Calculated properties

Calculations on Ca2 Fe1 Mg1 O6 (C2/m) with r2SCAN+U yield a Ca 3d PDOS at EF (states/eV/Ca atom) of 0.060, a Fe 3d PDOS at EF (states/eV/Fe atom) of 0.025 and an O 2p PDOS at EF (states/eV/O atom) of 0.64. Calculations on YAu2Te3 (C2/m) with r2SCAN+rVV10 yield an Y 4d PDOS at EF (states/eV/Y atom) of 0.23, an Au 5d PDOS at EF (states/eV/Au atom) of 0.20, a Te 5s PDOS at EF (states/eV/Te atom) of 0.008 and a Te 5p PDOS at EF (states/eV/Te atom) of 0.55. With DFT (r2SCAN), we obtain for Sc2RhAg (Fm-3m) a Sc 3d PDOS at EF (states/eV/Sc atom) of 0.66, a Rh 4d PDOS at EF (states/eV/Rh atom) of 0.38 and an Ag 4d PDOS at EF (states/eV/Ag atom) of 0.080. Calculations on Sc5 Se2 Si2 (Cmce) with DFT (r2SCAN) yield a Sc 3d PDOS at EF (states/eV/Sc atom) of 0.89, a Si 3p PDOS at EF (states/eV/Si atom) of 0.083 and a Se 4p PDOS at EF (states/eV/Se atom) of 0.036. Calculations on Ga1 Ir1 O4 (P2_1/c) with DFT (r2SCAN) yield a Ga 4s PDOS at EF (states/eV/Ga atom) of 0.003, a Ga 4p PDOS at EF (states/eV/Ga atom) of 0.005, an Ir 5d PDOS at EF (states/eV/Ir atom) of 0.23 and an O 2p PDOS at EF (states/eV/O atom) of 0.064. Calculations on Cd2 Cs5 Tl11 (Amm2) with DFT (r2SCAN) yield a Cd 4d PDOS at EF (states/eV/Cd atom) of 0.007, a Tl 6s PDOS at EF (states/eV/Tl atom) of 0.030 and a Tl 6p PDOS at EF (states/eV/Tl atom) of 0.33. With DFT (r2SCAN), we obtain for Al9 Co2 Y1 (P6/mmm) an Y 4d PDOS at EF (states/eV/Y atom) of 0.88, a Co 3d PDOS at EF (states/eV/Co atom) of 0.50 and an Al 3p PDOS at EF (states/eV/Al atom) of 0.10. With DFT (r2SCAN), we obtain for Mg1 Pt6 Sc5 (Immm) a Sc 3d PDOS at EF (states/eV/Sc atom) of 0.47 and a Pt 5d PDOS at EF (states/eV/Pt atom) of 0.22. With r2SCAN+rVV10, we obtain for Cr1 Ge1 Te3 Tl1 (P2_1/m) a Tl 6s PDOS at EF (states/eV/Tl atom) of 0.007, a Tl 6p PDOS at EF (states/eV/Tl atom) of 0.041, a Cr 3d PDOS at EF (states/eV/Cr atom) of 0.077, a Ge 4s PDOS at EF (states/eV/Ge atom) of 0.018, a Ge 4p PDOS at EF (states/eV/Ge atom) of 0.020 and a Te 5s PDOS at EF (states/eV/Te atom) of 0.004. Calculations on Al1 Ge2 In2 Rh1 Sc3 (Amm2) with DFT (r2SCAN) yield a Ge 4p PDOS at EF (states/eV/Ge atom) of 0.076. Calculations on NbFe4Au (F-43m) with DFT (r2SCAN) yield a Nb 4d PDOS at EF (states/eV/Nb atom) of 1.10, a Fe 3d PDOS at EF (states/eV/Fe atom) of 0.93 and an Au 5d PDOS at EF (states/eV/Au atom) of 0.16. With DFT (r2SCAN), we obtain for P2 Pd8 Sn1 (C2/m) a Pd 4d PDOS at EF (states/eV/Pd atom) of 0.26, a Sn 5s PDOS at EF (states/eV/Sn atom) of 0.064, a Sn 5p PDOS at EF (states/eV/Sn atom) of 0.53 and a P 3p PDOS at EF (states/eV/P atom) of 0.41. Calculations on V7Ga3H2 (Cmmm) with DFT (r2SCAN) yield a V 3d PDOS at EF (states/eV/V atom) of 0.73, a Ga 4s PDOS at EF (states/eV/Ga atom) of 0.012, a Ga 4p PDOS at EF (states/eV/Ga atom) of 0.13 and a H 1s PDOS at EF (states/eV/H atom) of 0.003. With r2SCAN+U, we obtain for I5 Pu2 (C2/c) a Pu 6d PDOS at EF (states/eV/Pu atom) of 0.074, a Pu 5f PDOS at EF (states/eV/Pu atom) of 3.74 and an I 5p PDOS at EF (states/eV/I atom) of 0.064. With DFT (r2SCAN), we obtain for YNiC2 (Amm2) an Y 4d PDOS at EF (states/eV/Y atom) of 0.43, a Ni 3d PDOS at EF (states/eV/Ni atom) of 0.28 and a C 2p PDOS at EF (states/eV/C atom) of 0.14. Calculations on ordered Mg1.5Hg1.5Pd (P-62m) with DFT (r2SCAN) yield a Pd 4d PDOS at EF (states/eV/Pd atom) of 0.10 and a Hg 5d PDOS at EF (states/eV/Hg atom) of 0.008. Calculations on Cu1 Pt5 Rh4 (P4/mmm) with DFT (r2SCAN) yield a Rh 4d PDOS at EF (states/eV/Rh atom) of 1.52, a Pt 5d PDOS at EF (states/eV/Pt atom) of 0.95 and a Cu 3d PDOS at EF (states/eV/Cu atom) of 0.29. With DFT (r2SCAN), we obtain for SrPdAuGe2 (I-4m2) a Sr 4d PDOS at EF (states/eV/Sr atom) of 0.44, a Pd 4d PDOS at EF (states/eV/Pd atom) of 0.36, an Au 5d PDOS at EF (states/eV/Au atom) of 0.15, a Ge 4s PDOS at EF (states/eV/Ge atom) of 0.053 and a Ge 4p PDOS at EF (states/eV/Ge atom) of 0.49. With DFT (r2SCAN), we obtain for C1 Se4 Y5 (I4/mmm) an Y 4d PDOS at EF (states/eV/Y atom) of 0.58, a C 2p PDOS at EF (states/eV/C atom) of 0.095 and a Se 4p PDOS at EF (states/eV/Se atom) of 0.061. Calculations on Co1 Hf1 V1 (Imma) with DFT (r2SCAN) yield a Hf 5d PDOS at EF (states/eV/Hf atom) of 0.49, a V 3d PDOS at EF (states/eV/V atom) of 0.88 and a Co 3d PDOS at EF (states/eV/Co atom) of 0.58. Calculations on Cu1 Na1 Pu1 Se2 Te1 (P2_1/m) with r2SCAN+rVV10 yield a Cu 3d PDOS at EF (states/eV/Cu atom) of 0.15, a Pu 6d PDOS at EF (states/eV/Pu atom) of 0.064, a Pu 5f PDOS at EF (states/eV/Pu atom) of 2.03, a Te 5s PDOS at EF (states/eV/Te atom) of 0.003, a Te 5p PDOS at EF (states/eV/Te atom) of 0.29 and a Se 4p PDOS at EF (states/eV/Se atom) of 0.044. Calculations on TiTaN2 (P4/mmm) with DFT (r2SCAN) yield a Ti 3d PDOS at EF (states/eV/Ti atom) of 0.86, a Ta 5d PDOS at EF (states/eV/Ta atom) of 0.52 and a N 2p PDOS at EF (states/eV/N atom) of 0.12. With DFT (r2SCAN), we obtain for Mg3 N1 Pt1 (Pm-3m) a Pt 5d PDOS at EF (states/eV/Pt atom) of 0.11 and a N 2p PDOS at EF (states/eV/N atom) of 0.31. Calculations on Ba1 Cu2 Si2 (I4/mmm) with DFT (r2SCAN) yield a Ba 5d PDOS at EF (states/eV/Ba atom) of 0.45, a Cu 3d PDOS at EF (states/eV/Cu atom) of 0.14 and a Si 3p PDOS at EF (states/eV/Si atom) of 0.50. With DFT (r2SCAN), we obtain for CaPdAu2 (P4/mmm) a Ca 3d PDOS at EF (states/eV/Ca atom) of 0.12, a Pd 4d PDOS at EF (states/eV/Pd atom) of 0.14 and an Au 5d PDOS at EF (states/eV/Au atom) of 0.054. With DFT (r2SCAN), we obtain for As1 Sc2 (Pnma) a Sc 3d PDOS at EF (states/eV/Sc atom) of 0.65, an As 4s PDOS at EF (states/eV/As atom) of 0.010 and an As 4p PDOS at EF (states/eV/As atom) of 0.056. With DFT (r2SCAN), we obtain for Rh1 Si1 Zr4 (I422) a Zr 4d PDOS at EF (states/eV/Zr atom) of 0.84, a Rh 4d PDOS at EF (states/eV/Rh atom) of 0.42 and a Si 3p PDOS at EF (states/eV/Si atom) of 0.16. Calculations on Cu2 Mn1 Pd4 Te1 (R-3m) with DFT (r2SCAN) yield a Mn 3d PDOS at EF (states/eV/Mn atom) of 0.17, a Pd 4d PDOS at EF (states/eV/Pd atom) of 0.26, a Cu 3d PDOS at EF (states/eV/Cu atom) of 0.12, a Te 5s PDOS at EF (states/eV/Te atom) of 0.053 and a Te 5p PDOS at EF (states/eV/Te atom) of 0.45. With DFT (r2SCAN), we obtain for Ge4 In1 Ir2 Y4 (C2/m) an Y 4d PDOS at EF (states/eV/Y atom) of 0.61, an Ir 5d PDOS at EF (states/eV/Ir atom) of 0.76, an In 5s PDOS at EF (states/eV/In atom) of 0.028, an In 5p PDOS at EF (states/eV/In atom) of 0.33, a Ge 4s PDOS at EF (states/eV/Ge atom) of 0.020 and a Ge 4p PDOS at EF (states/eV/Ge atom) of 0.25. Calculations on Y5Bi2Sb2 (Cmce) with r2SCAN+rVV10 yield an Y 4d PDOS at EF (states/eV/Y atom) of 0.80, a Bi 6s PDOS at EF (states/eV/Bi atom) of 0.008, a Bi 6p PDOS at EF (states/eV/Bi atom) of 0.066, a Sb 5s PDOS at EF (states/eV/Sb atom) of 0.007 and a Sb 5p PDOS at EF (states/eV/Sb atom) of 0.082. Calculations on C1 N1 Ti6 (P-31c) with DFT (r2SCAN) yield a Ti 3d PDOS at EF (states/eV/Ti atom) of 0.89, a C 2p PDOS at EF (states/eV/C atom) of 0.13 and a N 2p PDOS at EF (states/eV/N atom) of 0.084. Calculations on Mg1 P6 Pt4 (C2/c) with DFT (r2SCAN) yield a Pt 5d PDOS at EF (states/eV/Pt atom) of 0.029 and a P 3p PDOS at EF (states/eV/P atom) of 0.084.